{"formula": "cubic diamond (carbon)", "case": "v_C-Be_C pair, charge -1, spin 1/2, about Cs symmetry, nucleus: C with 4 C at 1.53 to 1.54 Å, 2.43 Å from the atom with the most spin, mean of 2 alike", "xc": "r2SCAN on HSE06 geometries", "remark": "in a test radical the isotropic part was over 25% off the all-electron value", "isotropic ¹³C hyperfine coupling a [MHz]": 29.2, "axial ¹³C hyperfine coupling b (A∥ = a + 2b) [MHz]": 4.38}
{"formula": "4H-silicon carbide", "sg": "P63mc", "case": "O_C-Ge_Si pair, 4H polytype, charge +1, spin 1/2, on the hexagonal site of C and the quasi-cubic site of Si, about Cs symmetry, nucleus: C with 3 Si at 1.87 to 1.88 Å and 1 Ge at 1.93 Å, 1.93 Å from the atom with the most spin, mean of 2 alike", "xc": "HSE06", "isotropic ¹³C hyperfine coupling a [MHz]": 7.12, "axial ¹³C hyperfine coupling b (A∥ = a + 2b) [MHz]": 3.82, "net spin on the atom (in its Voronoi cell) [electrons]": 0.040, "net s spin on the atom (in its PAW sphere) [electrons]": 0.002, "net p spin on the atom (in its PAW sphere) [electrons]": 0.013}
{"formula": "HfZrO4", "sg": "Pc", "case": "C on O's site next to Sr on Hf's site, polar orthorhombic phase, Hf and Zr in alternate (001) planes, charge +1, spin 1/2, on the O site with 2 Hf and 2 Zr at a mean 2.19 Å, about C1 symmetry, nucleus: C with 2 O at 1.38 to 1.39 Å, 1 Zr at 2.28 Å and 2 Hf at 2.36 to 2.75 Å, part of the defect and with the most spin", "xc": "HSE06", "remark": "this charge is never the stable one", "isotropic ¹³C hyperfine coupling a [MHz]": 74.1, "axial ¹³C hyperfine coupling b (A∥ = a + 2b) [MHz]": 62.7, "net spin on the atom (in its Voronoi cell) [electrons]": 0.564, "net s spin on the atom (in its PAW sphere) [electrons]": 0.021, "net p spin on the atom (in its PAW sphere) [electrons]": 0.312}
{"formula": "monoclinic HfO2", "sg": "P21/c", "case": "C on O's site next to W on Hf's site, charge -2, spin 1, on the O site with 4 Hf at a mean 2.20 Å, about C1 symmetry, nucleus: C with 1 W at 2.04 Å and 3 Hf at 2.10 to 2.17 Å, part of the defect, 2.04 Å from the atom with the most spin", "xc": "DD-PBE0 on HSE06 geometries", "isotropic ¹³C hyperfine coupling a [MHz]": -11.2, "axial ¹³C hyperfine coupling b (A∥ = a + 2b) [MHz]": -1.72, "net spin on the atom (in its Voronoi cell) [electrons]": 0.087}